Computed values

With DFT-PBEsol, we obtain for the band of the Si-O stretch of OH bonded to Si and Ta (mixed with the Si-O stretch of OH bonded to Si; one mode per cell) at the reacting site before the step Ta-O-H* + HfCl4 → Ta-O-HfCl3* + HCl (earlier: TaCl5 binds at O-H and loses Cl as HCl, then H2O replaces the grafted group's Cl with OH, releasing HCl (four times)) on alpha-cristobalite SiO$_2$ (101) surface carrying 4.9 × 10¹⁴ single silanols/cm² (simulation cell of 1.6 nm²) a ⟨d⟩ of the stretching bonds of 1.645 Å.